We ran derived from HSE06, and from the study of self-trapping (r2SCAN, with the carrier's self-interaction removed), with any spin-orbit correction on La2TeO6 (space group P212121) and found that its calculated bandgap with any SOC correction, minus the depth of the electron polaron level is 2.68 eV.
When KTaMoO6 (space group P2) is calculated with derived from HSE06, and from the study of self-trapping (r2SCAN, with the carrier's self-interaction removed), with any spin-orbit correction, the calculated bandgap with any SOC correction, minus the depth of the electron polaron level is 2.01 eV.